We ran r2SCAN on hexagonal Hf<sub>6</sub>PdSb<sub>2</sub> in #189 and found that its states at the Fermi level per eV per atom of its element (Hf 5d) is 0.66, its states at the Fermi level per eV per atom of its element (Pd 4d) is 0.15, its states at the Fermi level per eV per atom of its element (Sb 5s) is 0.006 and its states at the Fermi level per eV per atom of its element (Sb 5p) is 0.052. When cubic Cs<sub>2</sub>CdGeCl<sub>6</sub> in #225 is calculated with r²SCAN+rVV10, the energy of formation is -1.72 eV per atom. We ran r2SCAN on orthorhombic K<sub>2</sub>H(BH<sub>4</sub>) in #44 and found that its hole mass (along c) is 3.0 m_e, its hole mass (along b) is 3.4 m_e and its hole mass (along a) is 5.0 m_e. When cubic TiVRhGa in #216 is calculated with r2SCAN, the site moments (Ti) is 0.26 μB, the site moments (V) is 2.26 μB, the site moments (Rh) is 0.07 μB and the site moments (Ga) is -0.03 μB. We ran r2SCAN on NbW14Mo in Cmmm and found that its energy of formation is -0.02 eV per atom. We ran r2SCAN on tetragonal CaY<sub>2</sub>GeC in #123 and found that its unscreened plasma energy of free electrons is 1.51 eV, its least unscreened plasma energy over polarisations is 1.44 eV, its lowest plasmon is 8.24 eV, its sunlight absorbed by an opaque piece is 58 %, its daylight through a 10 nm film is 33 % and its width of hyperbolic range is 0.00 eV. When Y8Si3AsTe4 in R-3m is calculated with r²SCAN+rVV10, the volume is 27.1 Å³ per atom. We ran r²SCAN+U on Sr5Ca3Mn7TiO24 in Cm and found that its other spins edge below the valence band top is 0.05 eV and its other spins edge above the conduction band bottom is 0.00 eV. We ran r2SCAN on tetragonal LaYMn<sub>2</sub>Si<sub>2</sub> in #99 and found that its mean Bader basin volume (La) is 24.7 Å³, its mean Bader basin volume (Y) is 18.5 Å³, its mean Bader basin volume (Mn) is 14.1 Å³ and its mean Bader basin volume (Si) is 26.6 Å³. We ran HSE06 on Na2ZnB6O11 in C2/c and found that its theoretical least direct gap is 6.76 eV and its theoretical band gap with spin-orbit coupling is 6.70 eV. We ran r²SCAN+U on La2CuIrO6 in P21/m and found that its sizes of spin moments (with spin-orbit coupling, Cu) is 0.62 μB. When monoclinic Ba<sub>6</sub>BiTe<sub>2</sub>I<sub>3</sub> in #12 is calculated with r²SCAN+rVV10 (remark: metallic, and in good metals electrons carry most of the heat), the bulk over shear modulus is 1.88, the longitudinal sound speed is 2.97 km/s, the transverse sound speed is 1.66 km/s, the mean sound speed is 1.84 km/s, the Debye temperature is 156 K and the minimum lattice thermal conductivity is 0.28 W/(m K). We ran r2SCAN on orthorhombic BaSrAgGe<sub>3</sub> in #69 and found that its mean Bader basin volume (Ba) is 27.4 Å³, its mean Bader basin volume (Sr) is 21.2 Å³, its mean Bader basin volume (Ag) is 27.2 Å³ and its mean Bader basin volume (Ge) is 28.3 Å³. We ran r2SCAN on tetragonal CrRu<sub>2</sub>Zn in #123 and found that its interband ε2 (3 eV) is 27 and its interband ε2 (5 eV) is 7.9. We ran r²SCAN+U on monoclinic Li<sub>3</sub>Tl<sub>2</sub>NiO<sub>6</sub> in #12 and found that its distance to the next valence band of its spin is 0.50 eV. We ran r²SCAN+rVV10 on C23H27BrO4 in P1 and found that its energy of formation is -0.18 eV per atom. We ran r²SCAN+U on ZnNiSnO4 in Imma and found that its elastic constant (C44) is 94.9 GPa, its elastic constant (C55) is 77.7 GPa and its elastic constant (C66) is 52.1 GPa. We ran r²SCAN+rVV10 on rhombohedral RbOsCl<sub>6</sub> in #166 and found that its largest spin moment within a sphere is 1.60 μB. We ran r2SCAN on trigonal Rh<sub>2</sub>Ir<sub>7</sub> in #162 and found that its volume is 14.1 Å³ per atom. When trigonal W<sub>2</sub>MoSe<sub>2</sub>S<sub>4</sub> in #156 is calculated with HSE06, the theoretical least direct gap is 1.01 eV, the theoretical band gap with spin-orbit coupling is 0.73 eV and the theoretical least direct gap with spin-orbit coupling is 0.73 eV. We ran r2SCAN on orthorhombic HoNiAl<sub>2</sub> in #63 and found that its bulk modulus is 101 GPa. We ran r²SCAN+rVV10 on orthorhombic Ta<sub>4</sub>BTe<sub>4</sub> in #55 and found that its mean Bader basin volume (Ta) is 14.8 Å³, its mean Bader basin volume (B) is 10.4 Å³ and its mean Bader basin volume (Te) is 38.3 Å³. When AlHf3N2 in P63/mmc is calculated with r2SCAN, the electrons per atom (filled shells, Al 3p) is 2.2, the band centre from the Fermi level (filled shells, Al 3p) is -2.63 eV, the electrons per atom (filled shells, Hf 5d) is 2.7, the band centre from the Fermi level (filled shells, Hf 5d) is -3.21 eV, the electrons per atom (filled shells, N 2p) is 4.1 and the band centre from the Fermi level (filled shells, N 2p) is -5.55 eV. We ran r2SCAN on Sm2Hf2O5S2 in I4/mmm and found that its energy of formation is -3.41 eV per atom.